{"formula": "single Ta atom on freestanding 1T-HfSe2 monolayer with one Se vacancy in the top Se layer", "case": "adatom site after deposition from below", "xc": "r2SCAN+rVV10", "remark": "the spin state depends on the k-mesh", "Hirshfeld magnetic moment of Ta [Bohr magnetons]": 0.07, "total magnetic moment [Bohr magnetons]": 1}